{"formula": "clean Si(001)-2×1 at an in-plane strain of −1.5%", "case": "reaction SiH3CH3(g) → SiH2CH3* + H* (dissociative adsorption) at the two atoms of one dimer (bare Si and bare Si), slab model with a 2.29 nm² lateral cell", "xc": "RPBE//r²SCAN+rVV10", "remark": "not checked against measurements", "energy of adsorption before reaction, with negative values for bound states [eV]": -0.05, "reaction energy from separated reactants to product [eV]": -1.61}
{"formula": "α-cristobalite SiO₂(101) surface with 4.9 single silanols/nm²", "case": "etch step (*O)3SiCl + H2O(g) → (*O)3Si(OH) + HCl(g) (H2O replacing Cl), simulation box with 1.63 nm² in-plane area", "xc": "HSE06-D3(BJ)//r²SCAN+rVV10 with a CCSD(T) cluster correction", "remark": "not checked against measurements", "energy change on adsorption of the intact reactant (negative if bound) [eV]": -0.73, "ΔE (separated reactants → separated products) [eV]": -0.20, "reaction energy before product desorption (relative to isolated reactants) [eV]": -0.56, "desorption energy E_des of the volatile product [eV]": 0.36}
{"formula": "clean Si(001)-(2×1) with a single subsurface Ge dopant atom just under the site", "case": "reaction BH3(g) → BH2* + H* (dissociative adsorption) at the two atoms of one dimer (bare Si and bare Si), slab model with a 2.36 nm² lateral cell", "xc": "HSE06-D3(BJ)//r²SCAN+rVV10", "remark": "not checked against measurements", "energy of adsorption before reaction, with negative values for bound states [eV]": -2.14, "reaction energy from separated reactants to product [eV]": -2.09}
{"formula": "β-Si₃N₄ (0001) slab with 6.0 surface NH₂ and 6.0 surface NH per square nanometer", "case": "etch step (*N)2(*NH)Si(NH2) + H2O(g) → (*N)2Si(NH2)(OH)···*NH2 (H2O adding across the Si-N back bond (to *NH)), periodic surface cell, 1.50 nm² in area", "xc": "r²SCAN+rVV10", "remark": "not checked against measurements", "energy of adsorption before the reaction step (negative if bound) [eV]": -0.45, "reaction energy relative to the separated reactants [eV]": 0.90}